formula	symmetry	functional	result
Cs6SI4	R-3c, No. 167	HSE06 hybrid DFT	calculated direct band gap 2.98 eV
MgHgCd2S4	I-42m	HSE06 hybrid DFT	calculated direct band gap 2.21 eV
Sr2NiRh	Amm2, No. 38	r2SCAN meta-GGA	incompressibility 44 GPa
LiTcSn4	I4/mcm, No. 140	r²SCAN+rVV10	area fraction of {001} facets in the Wulff shape 13.4 %